DFT results

When an O atom (bonded to C, and to Rh of the surface; one of 3 alike) of intact adsorbed dicobalt hexacarbonyl tert-butylacetylene on bare (111)-oriented rhodium surface (surface concentration Γ = 1.01 nm⁻²) is calculated with PBEsol ΔSCF on r2SCAN+rVV10 geometries (remark: its lab check passed, but had no case like this; at best metastable, as a reacted form is lower), the core-level O 1s binding energy (from the Fermi level, calibrated to one measured line) is 530.92 eV. We ran r2SCAN+rVV10 on adsorbed MoO$_{2}$Cl$_{2}$ on β-Ga$_{2}$O$_{3}$(010) after fluorination to 2.9 terminal plus 8.7 bridging F per nm² (intact molecule, surface coverage 0.73 nm^-2) (remark: the surface is metastable, as it has a lower form) and found that its shortest bond from adsorbate Cl to surface Ga is 2.55 Å, its shortest bond from adsorbate Mo to surface F is 2.10 Å, its shortest bond from adsorbate O to surface Ga is 1.96 Å, its largest change in Mo-Cl bond length on adsorption is 0.134 Å and its largest change in Mo-O bond length on adsorption is 0.075 Å. We ran HSE06 hybrid DFT on an O vacancy (charge +1; the missing O was bonded to 3 In; nearest metals In at 2.0 Å, In at 2.0 Å, In at 2.2 Å, Ga at 3.5 Å and Zn at 3.7 Å) in non-crystalline In–Ga–Zn oxide with [In]:[Ga]:[Zn] = 3:1:2 (remark: not checked against measurements; a learned potential made the glass) and found that its energy relative to the mean of the two neighbouring charge states (positive if this form is never stable) is 0.73 eV. When an Y$_{\mathrm{Si}}$ center in β-silicon nitride (total magnetic moment 2 μB for q = +1 and 1 μB for q = 0) is calculated with r2SCAN meta-GGA (remark: it has rearranged away from the named sites; one charge would lose its carrier to a band; such values missed their lab check), the effective phonon energy (charge +1, along the +1/0 configuration coordinate) is 45 meV, the relaxation energy (charge 0, from the geometry of charge +1) is 0.67 eV, the Huang Rhys factor (charge 0, from the geometry of charge +1) is 10, the effective phonon energy (charge 0, along the +1/0 configuration coordinate) is 54 meV and the emission width at 0 K (electron capture at charge +1) is 0.56 eV. We ran r2SCAN meta-GGA on cleavage on the (100) plane of Si (Fd-3m) (cut between atomic planes 1.36 Å apart, reconstructed in a cell of 7.69 × 7.69 Å) (remark: not checked against measurements) and found that its relaxed work of separation (both faces together, for the lowest structure found in r2SCAN) is 2.93 J/m². When the gas-phase dissociative ionization e⁻ + SiCl2(SMe) → SiCl(SMe) + Cl⁺ + 2 e⁻ is calculated with PBE0-D3(BJ)//ωB97X-D3(BJ) (remark: not checked against measurements), the thermochemical threshold energy at 0 K is 15.95 eV. We ran DD-PBE0 on HSE06 geometries on a Cl$_{\mathrm{N}}$ center in wurtzite aluminum nitride (P6$_{3}$mc, #186) (charge +1, spin 1/2, about Cs symmetry, nucleus: Al with 4 N at 1.86 to 1.90 Å, 4.91 Å from the atom with the most spin, mean of 2 alike) (remark: the isotropic part lacks core polarization) and found that its isotropic ²⁷Al hyperfine coupling a is 35.6 MHz and its axial ²⁷Al hyperfine coupling b (A∥ = a + 2b) is 1.58 MHz. We ran r2SCAN meta-GGA on Ce-doped β-Ga$_{2}$O$_{3}$ (C2/m, 4.17% of Ga sites substituted, 1.6×10²¹ cm⁻³) (dopants: neutral and periodic, site neighbors: 6 O, lattice: undoped r2SCAN, site symmetry: m, SOC: off) (remark: not checked against measurements; dopant states pin the Fermi level, so the carrier count is an estimate) and found that its share of the conduction band edge on Ce is 0.8 % and its spin splitting of the conduction band edge (minority minus majority) is 0.005 eV. We ran HSE06 hybrid DFT on interstitial Mn in monoclinic ZrO2 (P21/c) (remark: a lower state may be missing; this method missed its lab check on levels) and found that its zero phonon line (electron capture at charge +3) is 2.95 eV, its relaxation energy (electron capture at charge +3) is 1.12 eV, its mean phonon energy (electron capture at charge +3) is 63 meV, its lower bound on the Huang Rhys factor (electron capture at charge +3) is 17.8, its classical barrier to nonradiative capture (electron capture at charge +3) is 0.75 eV and its emission peak if radiative (electron capture at charge +3) is 1.83 eV. We ran DD-r2SCAN on a vacancy of O next to interstitial H in wurtzite ZnO (P63mc) (net spin 1 μB at charge +2 and 0 μB at charge +1, in a metastable form at charge +1) (remark: one charge is never the lowest (negative U); the pair isn't bound at some charges; such values missed their lab check) and found that its vertical emission energy if radiative (electron capture at charge +2) is 0.78 eV, its vertical photoionization energy (electron release from charge +1) is 3.11 eV, its vertical emission energy if radiative (hole capture at charge +1) is 0.24 eV and its vertical photoionization energy (hole release from charge +2) is 2.57 eV. We ran optB88-vdW//rev-vdW-DF2 on *CHCHCHCHC → *CHCCHCHC + *H over Ni(111) (remark: not checked against measurements) and found that its reaction energy (each species adsorbed separately) is -0.24 eV. We ran HSE06 hybrid DFT on a B$_{\mathrm{N}}$ center in sinoite (disilicon dinitride oxide) (remark: the host's gap may be too narrow) and found that its transition level above valence band (-1/-2) is 5.09 eV and its transition level below conduction band (-1/-2) is 1.51 eV. When an N atom (in C5H15N2Si; bonded to 2 C and Si; accepting an H bond from O) of the adsorbed product of the step O-H* + SiMe2(NMe2)2 → O-SiMe(NMe2)2* + CH4 on α-cristobalite SiO2(101) with 4.9 single silanols per nm² (coverage 0.61 per nm²) is calculated with r2SCAN ΔSCF on r2SCAN+rVV10 geometries (remark: its lab check passed, but had no case like this; the product may have lower forms), the core-level N 1s binding energy (from the vacuum level of the adsorbate-free surface, calibrated to one measured line) is 404.44 eV. We ran ωB97M-V//PBE0-D3(BJ) on the gas-phase reaction ZrCl3(SH) → ZrCl3 + SH (remark: not checked against measurements) and found that its bond dissociation enthalpy at 298 K is 356.2 kJ/mol, its Gibbs energy of reaction at 298 K and 1 bar is 316 kJ/mol, its Gibbs energy of reaction at 500 K and 1 bar is 287 kJ/mol and its Gibbs energy of reaction at 700 K and 1 bar is 260 kJ/mol. When the reaction InMe3 → InMe2* + Me* (InMe3 = trimethylindium) at a full inhibitor layer of (dimethylamino)trimethylsilane (bound by SiMe3(NMe2) → SiC5H14N* + ½ H2; 2.0 per nm²) on Mo (110), bare (cell footprint 1.54 nm², gas pressure set to 10 Pa) is calculated with transition-state theory on rev-vdW-DF2//r2SCAN+rVV10 (remark: not checked against measurements; from a constrained structure, not a true saddle; other bonds change too; the inhibitors move aside, over an unknown barrier; the top may be a constrained point on the way into the layer; with estimated vibrations), the log10 of the net rate per site in s⁻¹, ignoring competing reactions (150 °C) is -5.9, the log10 of the net rate per site in s⁻¹, ignoring competing reactions (250 °C) is -5.0 and the log10 of the net rate per site in s⁻¹, ignoring competing reactions (350 °C) is -4.4. When hydrolysis of the Si–N bond in the silicon nitride cluster model SiF$_{3}$-NH$_{2}$ by water in aqueous solution (extra explicit H2O: 3, medium: pure water, mechanism: associative) is calculated with r2SCAN-D4/SMD//B3LYP-D4 (remark: this method missed its lab check; ωB97M-V's Si-N barriers are far below those from measured etch rates), the Gibbs energy barrier at 25 °C (largest rise from the reactants or any minimum reached first, even off the path) is 35.5 kJ/mol and the log10 of the Eyring rate per bond in s⁻¹ (25 °C, in pure water) is 6.6. When magnesium and tantalum co-doped GaN, hexagonal BN-like polymorph with planarity enforced, 25% and 12.5% of cation sites respectively (zero stress, one Ga$_{30}$Mg$_{12}$Ta$_{6}$N$_{48}$ special quasirandom structure (SQS)) is calculated with HSE06 on r2SCAN+rVV10 geometries (remark: this method missed its lab check), the calculated band gap (counting any defect levels) is 2.34 eV. We ran r2SCAN meta-GGA on a Co$_{\mathrm{i}}$ center in sapphire (aluminum oxide) (total spin moment of 0 μB in the +3 charge state and 1 μB in the +2 charge state, with a metastable structure in the +2 charge state) (remark: such values missed their lab check) and found that its relaxation energy (charge +3, from the geometry of charge +2) is 1.40 eV, its Huang Rhys factor (charge +3, from the geometry of charge +2) is 18, its effective phonon energy (charge +3, along the +3/+2 configuration coordinate) is 72 meV, its relaxation energy (charge +2, from the geometry of charge +3) is 1.49 eV, its Huang Rhys factor (charge +2, from the geometry of charge +3) is 19 and its effective phonon energy (charge +2, along the +3/+2 configuration coordinate) is 71 meV. We ran r2SCAN meta-GGA on H_i near the a-ZrO$_{2}$/a-Al$_{2}$O$_{3}$ interface (site in a-ZrO$_{2}$ at 5.8 Å from interface no. 2, bound to 1 O in the +1 state and to 2 Zr in the -1 state) (remark: one site in one model; the H stays a proton, with its electrons on the stack's own atoms; the same calculation in HSE06 missed its lab check) and found that its effective correlation energy U (charge 0) is -1.26 eV. We ran r2SCAN-D4//ωB97X-D3(BJ) on the gas-phase dissociation ZnCl2(NH3) → ZnCl2 + NH3 (remark: not checked against measurements) and found that its bond dissociation energy at 0 K is 0.89 eV. When a Ga atom (bonded to 4 O; 2.40 Å from the defect) at interstitial H (charge -1; as a hydroxyl; nearest metals Ga at 2.4 Å, Ga at 2.6 Å, Ga at 2.6 Å, Ga at 2.8 Å and Zn at 2.8 Å) in amorphous Ga-Zn-O with Ga:Zn = 5:1 is calculated with LAK on r2SCAN geometries (remark: such values missed their lab check; a learned potential made the glass; it may ionize in a larger cell; metals trap two of the electrons, and in HSE06 such forms are almost never as stable as charge +1; includes a lasting rearrangement of the glass), the quadrupole coupling C_Q of ⁷¹Ga is 7.9 MHz. We ran optB88-vdW//r2SCAN+rVV10 on the reaction O-H* + Ru(EtCp)(dmpd) → O-Ru(EtCp)* + Hdmpd (Ru(EtCp)(dmpd) = (2,4-dimethylpentadienyl)(ethylcyclopentadienyl)ruthenium) on OH-terminated amorphous HfO$_{2}$ (6.7 OH nm⁻²) (simulation cell cross-section 1.19 nm²) (remark: r2SCAN+rVV10 missed its lab check on barriers; one patch of a glass that a learned potential made) and found that its activation barrier (from the adsorbed state) is 1.20 eV and its transition-state energy (relative to the separated reactants) is -0.30 eV. We ran a collision-limit estimate on ωB97M(2)//PBE0-D3(BJ) with Lindemann falloff on the gas-phase reaction ZnF2 → ZnF + F (remark: not checked against measurements) and found that its log10 of an upper bound on the rate constant in s⁻¹ (300 °C, in 100 Pa of N2) is -33.7. We ran r2SCAN+rVV10 on the reaction Si-H + NH3 → Si-NH2 + H2 of one molecule with one Si-H bond in amorphous Si$_{36}$N$_{22}$C$_{28}$H$_{54}$ (SiCN:H, [H] = 39 at.%) (cleavage of one 1.5 Å bond chosen for a low-lying transition state, between an attacked Si bonded to 2 H, 1 N and 1 C and a leaving H bonded to 1 Si) (remark: this method missed its lab check on reaction energies; the glass is a bond-switching model) and found that its reaction energy (from the free gas and the empty glass, with the by-product removed to the gas, negative if favourable) is -0.53 eV. When the gas-phase reaction [Al(NCO)3]2 → 2 Al(NCO)3 is calculated with ωB97M(2)//PBE0-D3(BJ) (remark: not checked against measurements), the dissociation enthalpy at 298 K is 195.6 kJ/mol. When the transition structure for MoO(SiH$_{3}$O)(SiH$_{3}$)F$_{2}$ formation by gas-phase addition of Si$_{2}$H$_{6}$ to MoO$_{2}$F$_{2}$ (on the S = 0 spin surface) is calculated with ωB97X-D3(BJ), the Si-Si distance (breaking bond) is 2.62 Å, the Si-Si Mayer bond order (breaking bond) is 0.52, the Mo-Si distance (forming bond) is 2.73 Å, the Mo-Si Mayer bond order (forming bond) is 0.56, the Si-O distance (forming bond) is 1.99 Å and the Si-O Mayer bond order (forming bond) is 0.51. When an O atom (bonded to 1 In, 1 Ga and 1 Zn; 2.85 Å from the defect) at interstitial H (charge -1; as H on metal; nearest metals Zn at 1.6 Å, Zn at 2.0 Å, In at 2.7 Å, Ga at 2.8 Å and Zn at 3.1 Å) in amorphous InGaZnO$_{4}$ generated with a cooling rate of 270 K/ps is calculated with HSE06 on r2SCAN geometries (remark: such values missed their lab check; a learned potential made the glass; usually not the lowest form at this charge; includes a lasting rearrangement of the glass; the sign means little, as η is near 1), the quadrupole coupling C_Q of ¹⁷O is 4.61 MHz. We ran ωB97X-D3(BJ) on gaseous SnOI⁻ (singlet, anion of: iodooxotin) and found that its Sn-O distance is 1.848 Å, its Sn-I distance is 2.907 Å and its I-Sn-O angle is 106 degrees. When the gas-phase reaction La(vinyl)Cl2 → LaCl2 + vinyl is calculated with PBE0-D3(BJ), the La-C distance to the leaving ligand in the reactant is 2.401 Å, the total Wiberg-Mayer bond order to the leaving ligand is 0.82, the relaxed force constant of the bond that breaks is 160 N/m, the Bader charge on the leaving ligand in the reactant is -0.58 e and the electronic dissociation energy to unrelaxed fragments is 362 kJ/mol. When the gas-phase ligand exchange Rh(C2H4)2(acac) + Al(CH3)3 → Rh(C2H4)2(CH3) + Al(acac)(CH3)2 (acac: acetylacetonate) is calculated with r2SCAN-D4//ωB97X-D3(BJ) (remark: not checked against measurements; one step's saddle wasn't found in DFT; a far lower saddle may exist), the transition-state enthalpy at 298 K (relative to the separated reactants, singlet path, step 2 of 2) is -73.4 kJ/mol. When F⁻-induced Si–O bond scission in the SiO$_{2}$ model cluster SiF$_{3}$-OSi(OSiH$_{3}$)$_{3}$ in water (explicit solvation by 3 further H2O, 1 mol dm⁻³ etchant, by an associative mechanism) is calculated with ωB97M-V/SMD//B3LYP-D4 (remark: this method missed its lab check), the Gibbs energy of the fourth transition state relative to the separated reactants (Si-O breaks, 25 °C) is -9.2 kJ/mol and the Gibbs energy of the product complex relative to the separated reactants (25 °C) is -33.1 kJ/mol. We ran DFT (PBEsol) on S segregant at the Al-terminated Mo(110)/α-Al$_{2}$O$_{3}$(0001) coincidence interface (solute coverage 1 atom per 0.77 nm², 11:4 coincidence cell, 7.1° rotation, Al$_{2}$O$_{3}$ strained 2.4% and -3.9%) (remark: the same calculation in r2SCAN missed its lab check; an idealized interface, with no sites tried inside the Al2O3; the cell's two interfaces act on each other across the thin layer) and found that its Rice-Wang change in the work of separation per solute atom (negative if embrittling) (solute on the Mo fracture surface) is -1.88 eV.